| compound | system | method | remark | result |
|---|---|---|---|---|
| N/Ru(0001) penetration TS | θ_N = 1.7 atoms/nm², between the lowest energy minima in the depth ranges 0–2.15 Å and 2.15–4.3 Å | rev-vdW-DF2 | - | largest displacement of a host atom 0.27 Å; strain energy of the host lattice 1.93 eV |
| Al-terminated Al$_{3}$Ta(110) with subsurface interstitial H | 10.0 H/nm² adlayer (7 per cell), weakest-bound atom placed in its most stable position 2.15 to 5 Å beneath the surface, all others adsorbed | rev-vdW-DF2 | - | largest displacement of a host atom (in the cell, from all its H atoms together) 0.20 Å; strain energy of the host lattice (in the cell, from all its H atoms together) 0.53 eV |
| Si-terminated NbSi$_{2}$(10$\bar{1}$2) with O at the transition state for inward diffusion | the most weakly bound atom of an adsorbed layer of 4.9 O atoms/nm² (5 per cell), with the others left on the surface, between its most stable site up to 2.15 Å deep and that 2.15 to 4.3 Å deep | rev-vdW-DF2 | - | largest displacement of a host atom (in the cell, from all its O atoms together) 0.95 Å; strain energy of the host lattice (in the cell, from all its O atoms together) 3.24 eV |
| interstitial C in the subsurface of Al/Rh-terminated RhAl(110) | 1.3 C atoms/nm², lowest-energy site within 2.15 Å below the surface | rev-vdW-DF2 | - | largest displacement of a host atom 0.83 Å; strain energy of the host lattice 1.15 eV |
| subsurface interstitial C under the Si-terminated PtSi(011) surface | axes b < a < c, 1.3 C atoms/nm², most stable site up to 2.37 Å deep | rev-vdW-DF2 | a host atom moved far off its site | largest displacement of a host atom 1.38 Å; strain energy of the host lattice 2.76 eV |
| transition state for diffusion of C into the Al-terminated θ-CuAl2(001) surface | C coverage 1.4 atoms/nm², between the most stable surface site and the most stable subsurface site up to 2.15 Å deep | rev-vdW-DF2 | - | largest displacement of a host atom 0.53 Å; strain energy of the host lattice 0.36 eV |
| H/Mo(110) penetration TS | H coverage 1.8 atoms/nm², between the most stable surface site and the most stable subsurface site up to 2.15 Å deep | rev-vdW-DF2 | - | largest displacement of a host atom 0.25 Å; strain energy of the host lattice 0.37 eV |
| C/Ir(111) penetration TS | C coverage 1.7 atoms/nm², between the most stable surface site and the most stable subsurface site up to 2.15 Å deep | rev-vdW-DF2 | - | largest displacement of a host atom 1.06 Å; strain energy of the host lattice 2.35 eV |
| interstitial O in the subsurface of Co/Si-terminated CoSi(100) | O coverage of 1.3 atoms/nm², most favorable site 2.15 to 4.3 Å beneath the surface | rev-vdW-DF2 | - | largest displacement of a host atom 0.43 Å; strain energy of the host lattice 1.78 eV |
| atomic phosphorus adsorbed on the Al–Sc-terminated (111) surface of Al$_{3}$Sc | P at 1.1 at./nm², strongest binding site | rev-vdW-DF2 | - | largest displacement of a host atom 0.52 Å; strain energy of the host lattice 0.83 eV |
| subsurface interstitial H under the Rh(111) surface | the most weakly bound atom of an adsorbed layer of 14.2 H atoms/nm² (8 per cell), with the others left on the surface, most stable site 2.15 to 4.3 Å deep | rev-vdW-DF2 | - | largest displacement of a host atom (in the cell, from all its H atoms together) 0.09 Å; strain energy of the host lattice (in the cell, from all its H atoms together) 0.20 eV |
| Si-terminated TaSi$_{2}$(10$\bar{1}$2) with subsurface interstitial B | B coverage of 1.0 atoms/nm², most favorable site 2.15 to 4.3 Å beneath the surface | rev-vdW-DF2 | - | largest displacement of a host atom 0.54 Å; strain energy of the host lattice 1.26 eV |
| the transition state for diffusion of N into the Ni/Si-terminated NiSi(111) surface | axes b < a < c, the most weakly bound atom of an adsorbed layer of 5.2 N atoms/nm² (4 per cell), with the others left on the surface, between its most stable site on the surface and that up to 2.15 Å deep | rev-vdW-DF2 | the layer reconstructs the surface, and other reconstructions may be lower | largest displacement of a host atom (in the cell, from all its N atoms together) 1.66 Å; strain energy of the host lattice (in the cell, from all its N atoms together) 3.36 eV |
| atomic O adsorbate on the Nb(110) slab | O at 1.6 at./nm², strongest binding site | rev-vdW-DF2 | - | largest displacement of a host atom 0.20 Å; strain energy of the host lattice 0.16 eV |
| Si-terminated CoSi$_{2}$(111) with subsurface interstitial Cl | 2.0 Cl atoms/nm², lowest-energy site within 2.58 Å below the surface | rev-vdW-DF2 | metastable, as a structure with a displaced host atom lies over 1 eV lower | largest displacement of a host atom 0.82 Å; strain energy of the host lattice 3.75 eV |
| subsurface hydrogen occupying an interstitial position in Si-terminated tetragonal WSi$_{2}$(112) | 9.7 H/nm² adlayer (8 per cell), weakest-bound atom placed in its most stable position 2.15 to 4.3 Å beneath the surface, all others adsorbed | rev-vdW-DF2 | - | largest displacement of a host atom (in the cell, from all its H atoms together) 0.36 Å; strain energy of the host lattice (in the cell, from all its H atoms together) 0.62 eV |